We ran DFT-r2SCAN on A15 Mo$_{3}$Ir(310) surface and found that its surface energy is 3.03 J/m².